DFT results

hybrid DFT (HSE06) predicts that the N-Ge pair (N_O–Ge_Al) in alpha-Al2O3 (charge -1, spin 1/2, about C1 symmetry, nucleus: Ge with 1 N at 1.79 Å and 4 O at 1.98 to 2.21 Å, part of the defect and with the most spin) (remark: this charge is never the stable one; the isotropic part lacks core polarization) has a principal ⁷³Ge hyperfine value (smallest in size) of -1285 MHz, a principal ⁷³Ge hyperfine value (middle in size) of -1286 MHz and a principal ⁷³Ge hyperfine value (largest in size) of -1321 MHz.